Computed values

transition-state theory on HSE06-D3(BJ)//r2SCAN+rVV10 with a ωB97M-V cluster correction gives the reaction N-H* + GaMe3 → N-GaMe2* + CH4 (first ligand exchange) on Si(100)-(2×1), with one NH2 and one H on each dimer, and every NH2 on the same side of the row (1.18 nm² cell) (remark: r2SCAN+rVV10 missed its lab check on barriers) a log10 of the gas-surface reaction rate per available site (s⁻¹) at a reactant partial pressure of 1 Torr and 100 °C of -5.4, a log10 of the gas-surface reaction rate per available site (s⁻¹) at a reactant partial pressure of 1 Torr and 200 °C of -4.2, a log10 of the gas-surface reaction rate per available site (s⁻¹) at a reactant partial pressure of 1 Torr and 300 °C of -3.5, a log10 of the gas-surface reaction rate per available site (s⁻¹) at a reactant partial pressure of 1 Torr and 400 °C of -2.9, a log10 k for the surface reaction of the adsorbed reactant (k in s⁻¹, 100 °C) of -3.9 and a log10 k for the surface reaction of the adsorbed reactant (k in s⁻¹, 200 °C) of -0.1.

LAK on r2SCAN geometries gives a Ga atom (bonded to 5 O; 3.40 Å from the defect) at an O vacancy holding one H (charge +1; as H on metal; the missing O was bonded to 1 Ga and 2 Zn; nearest metals Zn at 2.1 Å, Ga at 2.2 Å, Zn at 2.5 Å, Zn at 3.3 Å and Ga at 3.8 Å) in low-density a-InGaZnO<sub>4</sub> model with ρ = 5.53 g·cm⁻³ (remark: such values missed their lab check; a learned potential made the glass; includes a lasting rearrangement of the glass) a C_Q(⁷¹Ga) of 12.4 MHz.

PBEsol on rescaled r2SCAN geometries (VASP) gives substitutional Bi on the Al site at the (111) intrinsic stacking fault in aluminium (space group #225) (referenced to the corresponding site in the bulk crystal) (remark: not checked against measurements) a site energy at 1.2 Å from the fault center (hexagonal stacking) of -0.156 eV and a site energy at 3.5 Å from the fault center (cubic stacking) of -0.028 eV.

LAK on r2SCAN geometries gives a Zn atom (bonded to 4 O; 3.86 Å from the defect) at an O vacancy holding one H (charge +1; as H on metal; the missing O was bonded to 4 In; nearest metals In at 2.0 Å, In at 2.3 Å, In at 2.4 Å, In at 2.4 Å and In at 3.4 Å) in amorphous 3:1:2 indium-gallium-zinc oxide (remark: such values missed their lab check; a learned potential made the glass; the structure isn't a minimum in HSE06; includes a lasting rearrangement of the glass) a ⁶⁷Zn NMR quadrupolar coupling parameter C_Q of -26.5 MHz.

HSE06 ΔSCF on r2SCAN+rVV10 geometries gives a Si atom (bonded to 3 Cl and Si; one of 2 alike) of gaseous hexachlorodisilane (Si2Cl6) (isolated, in vacuum) a binding energy E<sub>b</sub> of the silicon 2p3/2 level with respect to the vacuum level on a scale anchored to one measured peak of 109.30 eV and an E<sub>B</sub>(Si 2p3/2) − E<sub>B</sub>(Si 2p3/2 of Si bonded to 4 H in gas-phase SiH<sub>4</sub>) of 2.20 eV.

r2SCAN+rVV10 gives a surface Ni atom (bonded to 12 Ni; 1.7 Å below the surface's top heavy atom; one of 16 alike) of bare (100)-oriented nickel surface a shortest Ni–Ni bond of 2.41 Å and a longest Ni-Ni bond distance of 2.47 Å.

ωB97M-V//r2SCAN+rVV10 with a CCSD(T) cluster correction gives the ligand transfer F* + HCl → Cl* + HF, which hands Cl to a top Si atom (originally bonded to 3 O and 1 F) on α-cristobalite SiO<sub>2</sub>(101) with an F coverage of 4.9 nm⁻² (surface area of 1.63 nm² per cell) (remark: r2SCAN+rVV10 missed its lab check on barriers) an E<sub>a</sub> from the adsorbed state of 2.08 eV, a transition-state energy vs. reactants at infinite separation of 1.89 eV, an activation energy of the reverse reaction, measured from the adsorbed products of 1.54 eV and an overall activation energy with desorption included, taken as the largest climb from any state to a later one of 2.08 eV.

harmonic transition-state theory on optB88-vdW//rev-vdW-DF2 gives the reaction MoCpN(CO)2* → MoN(CO)2* + (Cp)* on Mo(110) (remark: the same calculation in rev-vdW-DF2 missed its lab check on barriers; only an estimate, as no saddle converged) a lg(k<sub>fwd</sub>/s⁻¹) at 200 °C of -9.8, a lg(k<sub>fwd</sub>/s⁻¹) at 300 °C of -5.7, a lg(k<sub>fwd</sub>/s⁻¹) at 400 °C of -2.9 and a log₁₀(k_−1/s⁻¹), reverse step, per site with θ = 1 for each reacting adsorbate, T = 300 °C of -0.4.

transition-state theory on rev-vdW-DF2//r2SCAN+rVV10 gives GeH4 adsorbed on Ge(100)-p(2×2) (bare surface, buckled dimers) (A = 1.28 nm² per cell) (remark: this method missed its lab check on desorption) an Arrhenius E<sub>des</sub> for intact molecular desorption at 250 °C of 0.21 eV, a lg(k<sub>des</sub>/s⁻¹), molecular desorption, T = 150 °C of 12.1, a lg(k<sub>des</sub>/s⁻¹), molecular desorption, T = 250 °C of 12.6, a lg(k<sub>des</sub>/s⁻¹), molecular desorption, T = 350 °C of 12.9 and a lg(k<sub>des</sub>/s⁻¹), molecular desorption, T = 450 °C of 13.0.

LC-ωPBE-D3(BJ)/SMD//B3LYP-D4 predicts that In-N bond breaking by H<sub>3</sub>PO<sub>4</sub>(aq) in InN modeled as an In(OH)<sub>2</sub>(H<sub>2</sub>O)-NHIn(OH)<sub>2</sub>(H<sub>2</sub>O) cluster (plus 3 explicit H2O, etchant conc. 1 M, route beginning with attachment of the incoming group to the metal) (remark: this method missed its lab check; includes the metal's uptake of water; the metal may hold too few waters; forms with a further bridge, which can be much lower, were left out) has a Gibbs free energy of the reactant complex relative to the separated reactants at 25 °C of -76.4 kJ mol⁻¹, a ΔG‡(TS1) vs. separated reactants (In–O formation, 25 °C) of -43.0 kJ mol⁻¹, a Gibbs energy change at 25 °C from the separated reactants to the first intermediate (bond uncleaved, metal bearing a new group other than water) of -92.7 kJ mol⁻¹, a ΔG‡(TS2) with respect to the separated reactants for In–O bond formation at 25 °C of -63.2 kJ mol⁻¹, a relative free energy of the bond-intact second intermediate bearing a new non-aqua ligand on the metal (25 °C, sum of isolated reactants set to zero) of -83.6 kJ mol⁻¹ and a G(TS3, In-N breaking + H transfer) − G(separated reactants) at 25 °C of -10.6 kJ mol⁻¹.

rev-vdW-DF2 gives the N_Si defect 3.3 Å beneath the Ni/Si-terminated (010) surface of NiSi (c > a > b cell setting) (remark: this method missed its lab check on pure metals) a N-on-Si defect formation energy E<sub>f</sub> (chemical potentials: gas-phase NH<sub>3</sub> − 3/2 H<sub>2</sub> for N, elemental solid for Si) of 3.66 eV and an energy of segregation from the corresponding site 5.0 Å deep to this site (negative if favorable) of -0.06 eV.

BEEF-vdW on rescaled rev-vdW-DF2 geometries gives subsurface oxygen occupying an interstitial position in Rh(110) (O: 1.6 at./nm², strongest-binding site ≤ 2.15 Å deep) (remark: the same calculation in rev-vdW-DF2 missed its lab check on pure metals) an absorption energy E<sub>abs</sub> (O from gaseous H<sub>2</sub>O minus H<sub>2</sub>, negative values exothermic) of 3.31 eV and an energy with respect to surface-adsorbed O of 3.00 eV.

B2GP-PLYP-D3(BJ)//ωB97X-D3(BJ) gives the gas-phase dissociative ionization e⁻ + SnMe3(NCO) → SnMe3⁺ + NCO + 2 e⁻ (remark: not checked against measurements) a thermodynamic energy threshold E<sub>thr</sub> at 0 K of 10.62 eV.

DFT-LDA gives wurtzite-structure Al<sub>0.75</sub>Sc<sub>0.25</sub>N with 8.33% of its cation sites occupied by Ga ((0001) film, +3% biaxial strain, one Al<sub>32</sub>Sc<sub>12</sub>Ga<sub>4</sub>N<sub>48</sub> SQS, single-domain) (remark: not checked against measurements) a piezoelectric modulus e<sub>33</sub> of 3.43 C/m2, a piezoelectric modulus e<sub>31</sub> of -0.70 C/m2, a piezoelectric modulus e<sub>15</sub> of -0.12 C/m2 and an effective e<sub>31</sub> of a clamped film of -3.44 C/m2.

scalar-relativistic PBE0 gives an isolated pair of neutral Mg and Ca atoms (lowest electronic state found, classical scattering by the repulsive part of the potential, by centre-of-mass energy) (remark: not checked against measurements) a transport cross section at 100 eV of 3.24 Å², a transport cross section at 300 eV of 1.62 Å², a transport cross section at 1000 eV of 0.722 Å² and a transport cross section at 3000 eV of 0.305 Å².

RPBE predicts that interstitial F at the coherent interface of C54 TiSi2(001) with O-terminated α-quartz SiO2(0001) (solute density one per 0.59 nm², 1:1 coincidence cell, 0.1° rotation, SiO<sub>2</sub> strained by -2.9% and -3.4%, cell setting with a shortest and c longest) (remark: not checked against measurements; an idealized interface, with no sites tried inside the SiO2) has a ΔE<sub>seg</sub> for the preferred segregation site, vs an interstitial site in bulk TiSi<sub>2</sub> (<0 = bound) of -3.69 eV.

r2SCAN+rVV10 predicts that the reaction Ru(EtCp)2 → C14H17Ru* + H* (by C-H scission; Ru(EtCp)2 = bis(ethylcyclopentadienyl)ruthenium) at a full inhibitor layer of diethyl disulfide (bound by Et2S2 → 2 C2H5S*; 2.5 per nm²) on Ru (0001), bare (A = 1.57 nm² per cell) (remark: an unconfirmed saddle; the inhibitors move aside, over an unknown barrier) has a C–H distance between the reacting atoms in the transition state of 1.58 Å, a H–Ru distance between the reacting atoms in the transition state of 1.68 Å and a C–Ru distance between the reacting atoms in the transition state of 2.36 Å.

ωB97M(2)//PBE0-D3(BJ) gives the gas-phase reaction MoCpMe(CO)3 + NH3 → MoMe(NH2)(CO)3 + CpH (remark: not checked against measurements) a molar enthalpy of reaction, Δ_rH_m, at 298 K of 234.1 kJ mol⁻¹.

ωB97M-V//ωB97X-D3(BJ) predicts that the gas-phase dissociation InCpMe2 → InMe2 + Cp (remark: not checked against measurements) has a D_0 of 2.58 eV.

scalar-relativistic ωB97M-V predicts that a neutral V atom interacting with a neutral Ta atom in vacuum (vs. E<sub>cm</sub>, classical scattering on the repulsive part of V(r), lowest state found) (remark: not checked against measurements) has a transport cross section at 100 eV of 3.84 Å², a transport cross section at 300 eV of 2.54 Å², a transport cross section at 1000 eV of 1.48 Å² and a transport cross section at 3000 eV of 0.801 Å².

r²SCAN gives an O atom (bonded to 1 In and 2 Ga; 3.79 Å from the defect) at an O vacancy holding one H (charge +1; as H on metal; the missing O was bonded to 2 In and 1 Zn; nearest metals In at 2.0 Å, Zn at 2.1 Å, In at 2.1 Å, Ga at 3.5 Å and In at 3.5 Å) in amorphous 4:2:3 indium-gallium-zinc oxide (remark: such values missed their lab check; a learned potential made the glass) an electric quadrupole coupling constant C_Q of the O-17 nucleus of 3.33 MHz and an EFG asymmetry parameter η of 0.61.

dielectric-dependent range-separated hybrid r2SCAN predicts that Te-substitutional Sn in freestanding ML 2H-MoTe<sub>2</sub> (remark: a charge is only barely stable) has an equilibrium charge state at midgap of 0.00 e, a most positive stable charge state of 1 e and a smallest stable q (signed) of -2 e.

r²SCAN predicts that Fe on Al's site in α-Al2O3 (space group R-3c) (in its lowest form at each charge) (remark: the supercell may bias an open shell's anisotropy; not checked against measurements) has a minimum principal component of the elastic dipole tensor, charge state -1, Fermi level at the valence band maximum (positive for expansion) of 3.9 eV, an intermediate principal component of the defect elastic dipole in charge state -1, Fermi energy at the valence-band maximum, positive for a defect that expands the host of 13.5 eV and a largest elastic dipole eigenvalue at charge -1, Fermi energy at the valence-band maximum (positive if the lattice expands) of 14.9 eV.

transition-state theory on HSE06-D3(BJ)//r2SCAN+rVV10 gives the reaction N-H* + HfCp(NMe2)3 → N-Hf(C5H5)(NMe2)2* + HNMe2 (HfCp(NMe2)3 = (cyclopentadienyl)tris(dimethylamido)hafnium) at a full inhibitor layer of 1,2,4-triazole (bound by triazole + NH2* → C2H2N3* + NH3; 3.4 per nm²) on amorphous Si3N4 with 4.3 NH2 and 4.3 NH per nm² (1.16 nm² cell, gas at 10 Pa) (remark: not checked against measurements; an unconfirmed saddle; its edge-sharing tetrahedra may be unusually reactive; one patch of a glass that a learned potential made; the separated products may be too high; the slab has a lower form; with estimated vibrations) a log10 of the site-normalised net rate (s⁻¹) at 150 °C, parallel reactions not considered of -2.4, a log10 of the site-normalised net rate (s⁻¹) at 250 °C, parallel reactions not considered of -2.7 and a log10 of the site-normalised net rate (s⁻¹) at 350 °C, parallel reactions not considered of -2.9.

HSE06 on r2SCAN+rVV10 geometries gives monoclinic ZrO<sub>2</sub> (space group P21/c) with germanium at a cation fraction of 12.5% filling one adjacent cation plane after another, the planes being normal to the polar phase's a axis (fully relaxed Zr<sub>28</sub>Ge<sub>4</sub>O<sub>64</sub> supercell) (remark: not checked against measurements) a calculated bandgap (counting any defect levels) of 4.7 eV.

r²SCAN gives Cu on Ti's site in Ti2CN (space group I41/amd) (an ordered alloy) (remark: not checked against measurements) a Cu impurity formation energy, referenced to bulk Cu and bulk Ti of 5.36 eV.

scalar-relativistic r2SCAN predicts that a neutral Ar atom interacting with a neutral Tl atom in vacuum (lowest-energy state found, with respect to the isolated atoms) (remark: not checked against measurements; lacks spin-orbit coupling, which matters here) has an interaction energy at a separation of 1.6 Å of 18.50 eV, an interaction energy at a separation of 1.8 Å of 9.198 eV, an interaction energy at a separation of 2 Å of 4.600 eV, an interaction energy at a separation of 2.2 Å of 2.281 eV, an interaction energy at a separation of 2.4 Å of 1.100 eV and an interaction energy at a separation of 2.6 Å of 0.503 eV.

transition-state theory on r2SCAN+rVV10 gives Mo(CO)6 adsorbed on a full inhibitor layer of 3-hexyne (bound by hexyne → C6H9* + ½ H2; 3.4 per nm²) on W (110), bare (A = 1.48 nm² per cell) (remark: not checked against measurements; with estimated vibrations) an Arrhenius E<sub>des</sub> for intact molecular desorption at 250 °C of 0.37 eV, a base-10 logarithm of the Arrhenius A factor for non-dissociative desorption in s⁻¹ at 250 °C of 16.4, a lg(k<sub>des</sub>/s⁻¹), molecular desorption, T = 150 °C of 12.0 and a lg(k<sub>des</sub>/s⁻¹), molecular desorption, T = 250 °C of 12.8.

r²SCAN predicts that fcc Cu symmetric tilt Σ5 (310)/[001] GB with H solute (one solute per 0.81 nm² of boundary area) (remark: this method missed its lab check) has a lowest segregation energy, referenced to an interstitial site in bulk Cu (negative values favour segregation) of -0.23 eV.

LAK gives interstitial H atom in a symmetric W(110)/amorphous Al<sub>2</sub>O<sub>3</sub>/W(110) structure (8.7 Å from the outermost electrode plane at interface 1, in a-Al<sub>2</sub>O<sub>3</sub>, 8.8×10¹³ cm⁻²) (remark: one site in one model; another charge is nearly as low) a defect charge state with E<sub>F</sub> aligned to the electrode Fermi level of -1 e.

GGA-PBEsol predicts that the Al self-interstitial diffusing along a grain boundary in CsCl-type RuAl (Σ5 symmetric tilt, (210) plane, [001] axis) (remark: not checked against measurements; the defect's lowest form includes an antisite, and might come apart) has an energy change on moving the defect from bulk RuAl to the boundary (negative if energetically favourable) of -3.79 eV.

r²SCAN predicts that an In atom (bonded to 5 O; 3.46 Å from the defect) at interstitial H (charge -1; as H on metal; nearest metals Zn at 1.6 Å, Ga at 2.2 Å, Zn at 2.7 Å, Ga at 2.9 Å and In at 3.0 Å) in amorphous 1:3:2 indium-gallium-zinc oxide (remark: such values missed their lab check, which had only other elements; a learned potential made the glass; usually not the lowest form at this charge) has a C_Q (e²qQ/h) of ¹¹⁵In of -293 MHz and an EFG asymmetry parameter η of 0.84.